DFT results

At the DFT (r2SCAN) level, the oxygen vacancy with an added nitrogen atom near the interface of monoclinic HfO2(001) deposited on amorphous SiO2 (1.5 Å from interface 1 in m-HfO2) (remark: one site in one model; includes a wider rearrangement of the stack; not checked against measurements) shows an E_bind of N (isolated-atom reference, positive = stable against loss of the atom), same charge +1 with and without the atom of 4.16 eV.

At the HISS level, near-interfacial V_O defect with one N atom added, a-HfO2 on a-In2O3 (a-In2O3 side of interface 1, d = 1.3 Å) (remark: one site in one model; a nearby site is lower; a lower state of another sort isn't counted; a lower structure may be missing; the passivant doesn't stay bonded at the defect; includes a wider rearrangement of the stack; an unsure charge correction; not checked against measurements) shows an energy required to remove the N atom to a free atom, with the Fermi level at the VBM of amorphous In2O3 of 10.22 eV and a detachment energy of nitrogen as a free atom when the Fermi level lies at midgap of amorphous In2O3 of 5.77 eV.

According to hybrid DFT (HSE06), near-interfacial V_O defect with one N atom added, a-La2O3 on a-SiO2 (a-La2O3 side of interface 1, d = 0.5 Å) (remark: one site in one model; not checked against measurements) has an E_bind of N (isolated-atom reference, positive = stable against loss of the atom), same charge +1 with and without the atom of 5.07 eV, an E_bind of N (isolated-atom reference, positive = stable against loss of the atom), same charge 0 with and without the atom of 4.87 eV, a detachment energy of nitrogen as a free atom when the Fermi level lies at midgap of amorphous La2O3 of 5.58 eV and an Eb(N) at EF = EC of a-La2O3 (vs. free N atom, Eb > 0 means bound) of 7.94 eV.

At the DFT (r2SCAN) level, V_O + N near the HfO2/GaN(0001) interface (0.8 Å from the Ga-face GaN (0001) interface (interface 1) into the amorphous HfO2) (remark: one site in one model; includes a wider rearrangement of the stack; a lower structure may be missing; not checked against measurements) shows an E_bind of N (isolated-atom reference, positive = stable against loss of the atom), same charge +2 with and without the atom of 3.37 eV, an energy cost of removing the bound N as a free atom with the Fermi energy at the valence band edge Ev of GaN of 3.59 eV and an Eb vs. free N atom (EF = Ev + Eg/2 in GaN, > 0 if bound) of 5.29 eV.

According to DFT (r2SCAN), a regular C-C bond with added N near the interface of SiO2 on the polar faces of 4H-SiC (model 4) (1.1 Å into the 4H-SiC from interface 1, the Si face, (0001), of 4H-SiC against SiO2) (remark: one site in one model; the defect moves or rebonds away from this site; not checked against measurements) has an E_bind of N (isolated-atom reference, positive = stable against loss of the atom), same charge +2 with and without the atom of 4.74 eV, an E_bind of N (isolated-atom reference, positive = stable against loss of the atom), same charge -1 with and without the atom of 5.16 eV and a N binding energy Eb (free-atom reference, positive if bound, EF at the 4H-SiC CBM) of 4.02 eV.

According to hybrid DFT (HSE06), near-interfacial V_O defect with one N atom added, a-Hf0.5Zr0.5O2 on a-SiO2 (a-Hf0.5Zr0.5O2 side of interface 1, d = 1.2 Å) (remark: one site in one model; a nearby site is lower; a lower state of another sort isn't counted; a lower structure may be missing; not checked against measurements) has a detachment energy of nitrogen as a free atom when the Fermi level lies at midgap of amorphous Hf0.5Zr0.5O2 of 4.01 eV.